{"formula": "ordered AlP₀.₆As₀.₄ (100) surface", "sg": "C2", "case": "8.8 Å thick layer", "xc": "DFT-HSE06", "computed minimum direct band gap [eV]": 1.212}
{"formula": "Cd₂BeSeTe₂ (100) surface", "sg": "I4̄m2", "case": "4.2 Å thick layer", "xc": "DFT-r2SCAN", "electron affinity (EA) [eV]": 3.30}
{"formula": "Ru₃Ir intermetallic", "sg": "P6₃/mmc", "case": "Cu_Ru defect, substituted fraction x = 1/18", "xc": "DFT (LDA)", "electronic density of states near the Fermi level (within about 0.4 eV) [states/eV per atom]": 0.879}
{"formula": "TiV4Mo3", "sg": "P4/mmm", "xc": "DFT (LDA)", "electronic density of states near the Fermi level (within about 0.4 eV) [states/eV per atom]": 1.266}
{"formula": "delafossite CuScO₂", "sg": "R3̄m", "case": "Ge_Cu defect, substituted fraction x = 1/7", "xc": "DFT-PBEsol", "ΔE_sub [eV]": 0.83}
{"formula": "BeCu₂I₄ (beryllium copper iodide)", "sg": "I4̄2m", "case": "Mg_Cu defect, substituted fraction x = 1/10", "xc": "DFT-r2SCAN", "remark": "doubtful", "highest spin moment of any atom [μ_B]": 0.420}
{"formula": "Fe₂Ir intermetallic", "sg": "C2/m", "case": "(001) face, 11.7 Å thick layer", "xc": "DFT-HSE06", "electronic density of states near the Fermi level (within about 0.2 eV) [states/eV per atom]": 0.402, "degree of spin polarisation around E_F [%]": -38.47, "highest spin moment of any atom [μ_B]": 3.382}
{"formula": "NbRu₂Al intermetallic", "sg": "P4/mmm", "case": "(110) face, 8.7 Å thick layer", "xc": "DFT-r2SCAN", "surface formation energy [J/m^2]": 2.42}
{"formula": "SnHf₃Se₆Te₂", "case": "As_Te defect (next to 3 Hf) in a sheet, substituted fraction x = 1/6", "xc": "MACE-MPA-0 (machine-learned potential)", "ΔE_sub [eV]": 1.10}
{"formula": "LaRu₂Ge₂ (lanthanum ruthenium germanide)", "sg": "I4/mmm", "case": "(100) face, 4.3 Å thick layer", "xc": "WC", "electronic density of states near the Fermi level (within about 0.2 eV) [states/eV per atom]": 1.034}
{"formula": "In4Al4As3Sb5", "sg": "Cm", "case": "neutral As-on-Al antisite (next to 1 As and 3 Sb), 32-atom cell", "xc": "DD-PBE0", "computed largest energy gap near the Fermi level [eV]": 0.318, "computed HOMO-LUMO gap [eV]": 0.318}
{"formula": "Nb3B2", "sg": "P4/mbm", "case": "(101) surface, 4.3 Å film", "xc": "r²SCAN+SOC", "remark": "doubtful: it includes the strain energy of another functional's geometry", "surface formation energy [J/m^2]": 3.40}
{"formula": "MgMoN₂ (magnesium molybdenum nitride)", "sg": "P6₃/mmc", "xc": "evGW0@PBEsol", "computed band gap [eV]": 1.37}
{"formula": "Na₃AuO₂ (sodium gold oxide)", "sg": "P4₂/mnm", "case": "Mg_Au defect, substituted fraction x = 1/8", "xc": "DFT-HSE06", "computed largest energy gap near the Fermi level [eV]": 1.739, "computed HOMO-LUMO gap [eV]": 0.645, "total magnetic moment per cell [μ_B]": 1, "highest spin moment of any atom [μ_B]": 0.028}
{"formula": "Cs2BaCd2Se4", "sg": "C2/m", "case": "Cl substituting for Se (3-fold site), 1 in 12", "xc": "MS1", "total magnetic moment per cell [μ_B]": 0.999, "highest spin moment of any atom [μ_B]": 0.138}
{"formula": "Sc₂Co₃Al intermetallic", "sg": "R3̄m", "case": "neutral Bᵢ defect, 24 atoms per supercell, pure elements as reference", "xc": "PET-OMat-S (machine-learned potential)", "ΔE_f [eV]": 0.37}